Calculated properties

crystal	symmetry	system	theory	remark	E_f [eV]
rhombohedral HfGe4SiN8	No. 160	neutral N vacancy (V_N) (next to 1 Si), 28-atom cell, from the pure elements	r²SCAN	doubtful	2.60
Ag15InSn4	P4/mmm	neutral In-on-Ag antisite (site 3 of 6), 40-atom cell, from the pure elements	GGA-PBEsol	doubtful	0.20
Pt2S2SeTe	Cm	neutral S-on-Pt antisite (next to 3 S, 1 Se and 2 Te), 36-atom cell, from the pure elements	rVV10	-	1.81
cubic BaCaZnIn	No. 216	neutral Ba-on-Ca antisite defect (Ba_Ca), 32-atom cell, from the pure elements	optB88-vdW	doubtful: it includes the strain energy of another functional's geometry	0.15